According to HSE06+D3, SbOCl2 (Fddd) has a computed band gap of 2.16 eV.

At the an optimally tuned hybrid with spin-orbit coupling level, rhombohedral ordered Sr0.5Ca0.5O (R-3m, no. 166) shows a computed band gap of 5.93 eV.

According to DFT-HSE06, BaZn(O2)2 (F222) has a computed band gap of 3.98 eV.

At the DFT-HSE06 level, cubic BaO6S2 (Pa-3, no. 205) shows a computed band gap of 7.74 eV.

At the DFT-r2SCAN level, tetragonal Al5LiS8 (P-4, no. 81) shows a computed band gap of 2.80 eV.

According to r²SCAN+U, Hg2Ni3TeO8 (P4332) has a computed band gap of 0.71 eV.

At the DD-r²SCANH with spin-orbit coupling level, tetragonal AgGaSiTe4 (I-4, no. 82) shows a computed band gap of 1.85 eV.

At the DFT-r2SCAN level, tetragonal ordered CuGa0.5Al1.5 (P-4m2, no. 115) shows a computed band gap of 0.00 eV.

At the DFT-HSE06 level, rhombohedral ordered GeAs0.5P0.5 (R3m, no. 160) shows a computed band gap of 1.16 eV.

According to rev-vdW-DF2, trigonal B3InN3Sb2ScTe6 (P3, no. 143) has a computed band gap of 0.08 eV.

At the r²SCANh level, LaAsS3 (P21/m) shows a computed band gap of 2.06 eV.

According to DFT-HSE06, Cs6Rb2AuTl6In5 (R-3c) has a computed band gap of 0.86 eV.